{"formula": "RhZn", "sg": "Pm-3m", "case": "r2SCAN structure", "xc": "HSE", "mean Fermi velocity vF [×10⁵ m/s]": 9.63}
{"formula": "GaPd2Y", "sg": "Pnma", "case": "r2SCAN structure, axes c < b < a", "xc": "r²SCAN", "mean Fermi velocity vF [×10⁵ m/s]": 4.29}
{"formula": "B2Li2Rh3", "sg": "Pbam", "case": "r2SCAN structure, axes c < a < b", "xc": "r²SCAN", "mean Fermi velocity vF [×10⁵ m/s]": 6.82}
{"formula": "NbGe2", "sg": "P6222", "case": "r2SCAN structure", "xc": "GGA-PBEsol", "mean Fermi velocity vF [×10⁵ m/s]": 4.03}
{"formula": "Bi2Zr", "sg": "Pnnm", "case": "r2SCAN structure, axes c < a < b", "xc": "r2SCAN + SOC", "remark": "without dispersion, so weakly bound layers or chains may lie too far apart", "mean Fermi velocity vF [×10⁵ m/s]": 3.01}
{"formula": "AsTiZr", "sg": "I4/mmm", "case": "r2SCAN structure", "xc": "LAK", "mean Fermi velocity vF [×10⁵ m/s]": 4.58}
{"formula": "CuLaPb", "sg": "P63/mmc", "case": "r2SCAN structure", "xc": "LAK", "mean Fermi velocity vF [×10⁵ m/s]": 5.28}
{"formula": "CaNi2Zn3", "sg": "P6/mmm", "case": "r2SCAN structure", "xc": "r²SCAN", "mean Fermi velocity vF [×10⁵ m/s]": 5.32}
{"formula": "MoPt", "sg": "Pmma", "case": "r2SCAN structure, axes b < a < c", "xc": "r2SCAN + SOC", "mean Fermi velocity vF [×10⁵ m/s]": 5.17}
{"formula": "CaGa2", "sg": "P63/mmc", "case": "r2SCAN structure", "xc": "HSE", "mean Fermi velocity vF [×10⁵ m/s]": 6.77}
{"formula": "GeRh2", "sg": "Pnma", "case": "r2SCAN structure, axes b < a < c", "xc": "HSE", "mean Fermi velocity vF [×10⁵ m/s]": 3.53}
{"formula": "Lu5Ni2In4", "sg": "Pbam", "case": "r2SCAN structure, axes c < a < b", "xc": "HSE", "mean Fermi velocity vF [×10⁵ m/s]": 5.43}
{"formula": "beta1-Cu3Al", "sg": "Fm-3m", "case": "r2SCAN structure", "xc": "GGA-PBEsol", "remark": "the lattice has imaginary phonons at 295 K in one or more functionals", "mean Fermi velocity vF [×10⁵ m/s]": 12.0}
{"formula": "Hf9Ni11", "sg": "I4/m", "case": "r2SCAN structure", "xc": "r²SCAN", "mean Fermi velocity vF [×10⁵ m/s]": 2.86}
{"formula": "BaIn9Ir2", "sg": "P6/mmm", "case": "r2SCAN structure", "xc": "LAK", "mean Fermi velocity vF [×10⁵ m/s]": 7.28}
{"formula": "ZrSi2-type Ge2Lu", "case": "r2SCAN structure, axes c < a < b", "xc": "HSE", "mean Fermi velocity vF [×10⁵ m/s]": 9.97}
{"formula": "AgInLi2", "sg": "F-43m", "case": "r2SCAN structure", "xc": "GGA-PBEsol", "mean Fermi velocity vF [×10⁵ m/s]": 10.7}
{"formula": "CsCl-type CdY", "case": "r2SCAN structure", "xc": "HSE", "mean Fermi velocity vF [×10⁵ m/s]": 6.24}
{"formula": "Ca3Pd", "sg": "Pnma", "case": "r2SCAN structure, axes c < a < b", "xc": "r²SCAN", "mean Fermi velocity vF [×10⁵ m/s]": 4.12}
{"formula": "CoGe2Y", "sg": "Cmcm", "case": "r2SCAN structure, axes c < a < b", "xc": "LAK", "mean Fermi velocity vF [×10⁵ m/s]": 6.04}
{"formula": "C5Cl2La4", "sg": "C2/m", "case": "r2SCAN structure, axes b < c < a", "xc": "r2SCAN + SOC", "mean Fermi velocity vF [×10⁵ m/s]": 4.56}
{"formula": "CaGe2Rh2", "sg": "I4/mmm", "case": "r2SCAN structure", "xc": "r2SCAN + SOC", "mean Fermi velocity vF [×10⁵ m/s]": 7.08}
{"formula": "HfRhSi", "sg": "Pnma", "case": "r2SCAN structure, axes b < a < c", "xc": "r²SCAN", "mean Fermi velocity vF [×10⁵ m/s]": 2.94}
{"formula": "HfGa", "sg": "Pbcm", "case": "r2SCAN structure, axes c < b < a", "xc": "HSE", "mean Fermi velocity vF [×10⁵ m/s]": 4.03}